DFT results

compound	space group	case	theory	remark	result
GaAl₂As₂P	No. 8	(010) face, slab thickness = 6.0 Å	PET-MAD-S 1.6+D3(BJ) (machine-learned potential)	-	E_surf 1.04 J/m2
zincblende InSb	-	Cd atom occupying an In lattice site, site fraction 1/16	PBEsol+U	doubtful	M_tot per cell 0.029 μB; maximum atom-resolved spin moment 0.001 μB
RhCo	No. 12	(001) face, slab thickness = 15.8 Å	r2SCAN meta-GGA	-	average DOS within approximately ±0.2 eV of the Fermi level 0.948 states/eV per atom; spin polarization around the Fermi energy -51.22 %; maximum atom-resolved spin moment 2.201 μB
PdPb₂	No. 140	Au atom occupying a Pd lattice site, site fraction 1/8	r2SCAN meta-GGA	doubtful: it includes the strain energy of another functional's geometry	energy of substitution 0.46 eV
ordered Hg₀.₄Zn₀.₆S	No. 160	-	DFT (PBEsol)	-	average volume per atom 21.5 Å³/atom
ZnAg3	P63/mmc	neutral O interstitial, 24-atom cell, Ag-rich	r2SCAN meta-GGA	-	ΔEf -0.72 eV
ZrSnGeSiO₈	No. 6	N atom occupying an O lattice site (next to 2 Ge and 1 Sn), x_N = 6.25%	r2SCAN meta-GGA	-	computed largest Eg near the Fermi energy 1.750 eV; computed energy separation between the highest filled and lowest empty states 1.750 eV
WHfMo₂Se₈	No. 25	-	PBE+D3(BJ)	-	average volume per atom 20.6 Å³/atom